Calculated properties

formula; symmetry; case; functional; remark; result
Ca4Ni4Si3Ge; R3; +4.5% biaxial strain in the (0001) plane, other dimensions held; r2SCAN; -; "density of states within about 0.4 eV of the Fermi energy 0.379 states/eV per atom; strain energy 40.28 meV atom⁻¹; average in-plane stress (tensile positive) 6.712 GPa"
Zr3O; P-31c; -; r2SCAN; -; density of states within about 0.4 eV of the Fermi energy 0.496 states/eV per atom
C10H6As4O4; Fmmm; +2.4% biaxial strain in the (001) plane, other dimensions held; rVV10; -; "density of states within about 0.4 eV of the Fermi energy 0.067 states/eV per atom; strain energy 0.881 meV atom⁻¹; average in-plane stress (tensile positive) 0.367 GPa"
LuSe2; Pmmn; -; r2SCAN; -; density of states within about 0.4 eV of the Fermi energy 0.139 states/eV per atom
FeCoMn4; P2_1/m; on the lattice of FeCoNi4; PBEsol; doubtful; "density of states within about 0.4 eV of the Fermi energy 1.232 states/eV per atom; spin polarization near the Fermi level 9.24 %; largest local spin magnetic moment μ_spin 1.517 Bohr magnetons"
MnB4; Immm; spins up-up-down; LDA; -; "density of states within about 0.4 eV of the Fermi energy 0.219 states/eV per atom; spin polarization near the Fermi level 2.65 %; largest local spin magnetic moment μ_spin 0.516 Bohr magnetons; ΔE vs. the calculation with initially parallel spins -3.419 meV per Mn atom"
Fe5CoAl2; Pbam; on the lattice of Fe5CoGa2; LDA (VWN); -; "density of states within about 0.4 eV of the Fermi energy 0.905 states/eV per atom; spin polarization near the Fermi level -49.49 %; largest local spin magnetic moment μ_spin 2.374 Bohr magnetons"
Hf2Ir2Co2InGa; P-4m2; P-4m2 order with 33% unlike pairs; r2SCAN; -; density of states within about 0.4 eV of the Fermi energy 0.578 states/eV per atom